DFT results

## Ti2Mn2CoIrSi2 (P-4m2), (101) slab, outermost layer 2 Mn, subsurface 2 Si
r²SCAN results
work function: 3.65 eV

## TbCu4In (F-43m), (110) surface, ending in TbCu2In over 2 Cu
r²SCAN results
work function: 3.79 eV